{"compound": "PbSi3", "space_group": "R3m", "system": "As substituting for Si (next to 3 Pb and 1 Si), 8.33% As", "method": "SCAN", "electronic density of states near the Fermi level (within about 0.4 eV) [states/eV per atom]": 0.215}
{"compound": "trigonal Hf3MoW2C3N3", "space_group": "P31m", "method": "r²SCAN", "remark": "doubtful: it includes the strain energy of another functional's geometry", "formation energy per atom [eV/atom]": -0.73}
{"compound": "Al4TeSeS2", "space_group": "P3m1", "system": "Sn substituting for Al (site 3 of 4), 1 in 16", "method": "HSE06", "computed widest DOS gap near the Fermi level E_F [eV]": 0.647, "computed E_LUMO − E_HOMO [eV]": 0.000}
{"compound": "trigonal ordered Mg0.5Zn0.5O", "space_group": "P3m1", "method": "mBJ", "computed widest DOS gap near the Fermi level E_F [eV]": 3.491, "computed E_LUMO − E_HOMO [eV]": 3.491, "lab value": "Mg0.5Zn0.5O (alloy): band gap 4.5 eV (film)"}